| compound | space group | system | method | density of states within about 0.4 eV of the Fermi energy [states/eV per atom] |
|---|---|---|---|---|
| BaCu3S3 | R-3 | P substituting for S, 1 in 12 | HSE12 | 0.375 |